First-principles data

[MACE-MPA-0 (machine-learned potential)] hexagonal InAlO3 (space group P63/mmc, No. 194), ε_biax = +2% in the (0001) plane: volume = 11 Å³ per atom
[DFT-LDA] gray selenium (Se): bulk modulus = 39 GPa; vs experiment: bulk modulus = 9.1 GPa (hexagonal, 298 K)